First-principles data

According to optB88-vdW, the V_{Ni}⁰ defect in cubic Mo3Ni in No. 223 (32-atom host supercell) has a density of states within about 0.4 eV of the Fermi level of 1.077 states/eV per atom.
According to DFT (LDA), the Fe_{Cu} defect in tetragonal TaNb4Cu4Si4 in No. 87 (1 out of 8) has a density of states within about 0.4 eV of the Fermi level of 0.441 states/eV per atom, a spin polarisation near the Fermi level of -14.75 %, a net spin moment of the cell of 2.163 μB and a largest spin moment on one atom of 1.828 μB.
According to DFT-PBEsol, the He_{i}⁰ defect in tetragonal LaRu2In2B in No. 123 (24-atom host supercell) has a density of states within about 0.4 eV of the Fermi level of 0.436 states/eV per atom.
At the DFT-r2SCAN level, Cd substituting for V in VPd3 in Pm-3m (1 in 8) shows a density of states within about 0.4 eV of the Fermi level of 0.861 states/eV per atom, a spin polarisation near the Fermi level of 49.24 % and a largest spin moment on one atom of 1.739 μB.
At the DFT-HSE06 level, Zr3TiSb2As2 in P3m1 shows a density of states within about 0.4 eV of the Fermi level of 0.281 states/eV per atom.
At the DFT (LDA) level, trigonal Ga2AlN2P in No. 156 shows a density of states within about 0.4 eV of the Fermi level of 0.098 states/eV per atom.
According to DFT-HSE06, hexagonal Sc4GaC2Sb in No. 187 has a density of states within about 0.4 eV of the Fermi level of 0.209 states/eV per atom.
At the r2SCAN+D3(BJ)-ATM level, orthorhombic CaAg2TeSe4 in No. 74 shows a density of states within about 0.4 eV of the Fermi level of 0.370 states/eV per atom.
At the DFT-HSE06 level, the Rh_{Zn}⁰ defect in hexagonal La6RhZn2 in No. 189 (27-atom host supercell) shows a density of states within about 0.4 eV of the Fermi level of 0.975 states/eV per atom.
According to DFT-r2SCAN, the In_{Mg} defect in tetragonal MgTiZn in No. 129 (1 out of 8) has a density of states within about 0.4 eV of the Fermi level of 0.686 states/eV per atom.
At the OFR2 level, cubic IrSn2 in No. 225 shows a density of states within about 0.4 eV of the Fermi level of 0.444 states/eV per atom.
At the DFT-PBEsol level, the Au_{Pt} defect (site 2 of 5) in tetragonal V3FePt12 in No. 123 (x_Au = 8.33%) shows a density of states within about 0.4 eV of the Fermi level of 1.106 states/eV per atom, a spin polarisation near the Fermi level of 22.61 %, a net spin moment of the cell of 7.745 μB and a largest spin moment on one atom of 3.291 μB.
At the DFT-r2SCAN level, the Hf_{Ta}⁰ defect (site 1 of 3) in monoclinic HfTa3V4C8 in No. 6 (32-atom host supercell) shows a density of states within about 0.4 eV of the Fermi level of 0.400 states/eV per atom.
According to r2SCAN+SOC, In substituting for Zn (site 2 of 2) in Sr4Pd5Zn3 in P-6m2 (1 in 9) has a density of states within about 0.4 eV of the Fermi level of 0.387 states/eV per atom.
According to HSE12s, the Ge_{Si} defect in MnP-type palladium monosilicide (1 out of 16) has a density of states within about 0.4 eV of the Fermi level of 0.225 states/eV per atom.
At the DFT-HSE06 level, the Hf_{Yb} defect in trigonal YbPdTl in No. 157 (1 out of 9) (remark: doubtful) shows a density of states within about 0.4 eV of the Fermi level of 0.445 states/eV per atom.